Computed values

1. the gas-phase ion-pair formation e⁻ + GeMe2Br2 → GeMeBr2⁻ + CH3⁺ + e⁻: B2GP-PLYP-D3(BJ)//ωB97X-D3(BJ) (remark: not checked against measurements) thermochemical threshold energy at 0 K 10.10 eV
2. gas-phase dissociative ionization e⁻ + GeH2(OMe)2 → GeH(OMe)2⁺ + H + 2 e⁻: CCSD(T)//ωB97X-D3(BJ) (remark: not checked against measurements) thermochemical threshold energy at 0 K 10.55 eV
3. gas-phase dissociative ionization e⁻ + Mo(CO)5(PMe3) → Mo(CO)5⁺ + PMe3 + 2 e⁻: ωB97M-V//ωB97X-D3(BJ) (remark: not checked against measurements; far from the other functionals) thermochemical threshold energy at 0 K 9.79 eV
4. gas-phase dissociative ionization e⁻ + RuMeCl → RuCl⁺ + CH3 + 2 e⁻: r²SCAN-D4//ωB97X-D3(BJ) (remark: not checked against measurements; a ground state's spin is unsure) thermochemical threshold energy at 0 K 10.34 eV
5. gas-phase dissociative electron attachment e⁻ + SiH3(NMe2) → SiH2(NMe2) + H⁻: B2GP-PLYP-D3(BJ)//ωB97X-D3(BJ) (remark: not checked against measurements) thermochemical threshold energy at 0 K 3.17 eV
6. gas-phase dissociative electron attachment e⁻ + GeCl2(NMe2) → GeCl2⁻ + NMe2: ωB97M-V//ωB97X-D3(BJ) (remark: not checked against measurements) thermochemical threshold energy at 0 K -0.27 eV
7. gas-phase ion-pair formation e⁻ + AlCl(NMe3) → AlCl⁻ + NMe3⁺ + e⁻: CCSD(T)//ωB97X-D3(BJ) (remark: not checked against measurements) thermochemical threshold energy at 0 K 8.33 eV
8. gas-phase dissociative electron attachment e⁻ + CF2=CFCH=CH2 → CH2CCFCF2 + H⁻, parent molecule: 1,1,2-trifluoro-1,3-butadiene: ωB97M-V//ωB97X-D3(BJ) (remark: not checked against measurements) thermochemical threshold energy at 0 K 3.69 eV
9. dissociative ionization of gaseous CHFBrI into CHFI + Br⁺ + 2 e⁻ by electron impact: CCSD(T)//ωB97X-D3(BJ) thermochemical threshold energy at 0 K 14.39 eV
10. the gas-phase dissociative electron attachment e⁻ + HfH(NMe2)3 → HfH(NMe2)2⁻ + NMe2: PBE0-D3(BJ)//ωB97X-D3(BJ) (remark: not checked against measurements) thermochemical threshold energy at 0 K 4.13 eV
11. gas-phase DEA pathway from Sn(SH)3 to the fragment anion SH⁻ and its neutral counterpart Sn(SH)2: ωB97M-V//ωB97X-D3(BJ) (remark: not checked against measurements) thermochemical threshold energy at 0 K -1.01 eV
12. gas-phase dissociative attachment (e + BF3(NH3) → NH3 + BF3⁻): CCSD(T)//ωB97X-D3(BJ) (remark: not checked against measurements) thermochemical threshold energy at 0 K 1.46 eV